a shorted capacitor of wurtzite Al0.67Sc0.33N (0001) between Rh(110) electrodes, 8 cation planes thick, ordered alloy with zigzag chains of the rarer cation, fcc Rh strained to fit the film, abrupt single-domain model, at the interface that the polarization points away from / r2SCAN+rVV10 (remark: not checked against measurements; the electrode is strained by up to 5.0%) / areal density of contacts from the film's Al to the electrode's Rh 12.1 per nm² / shortest length of contacts from the film's Al to the electrode's Rh 2.71 Å / mean length of contacts from the film's Al to the electrode's Rh 2.95 Å